FeLiNaO3 (Fdd2) by r²SCAN+U (remark: the magnetic order is undecided) => largest atomic magnetic moment 3.95 μB, saturation magnetization 0.20 T, energy change from FM to the most stable non-FM ordering -10 meV per magnetic atom
GdS2 (P2_1/c) by r2SCAN meta-GGA => largest atomic magnetic moment 6.98 μB, saturation magnetization 0.00 T, energy change from FM to the most stable non-FM ordering -3 meV per magnetic atom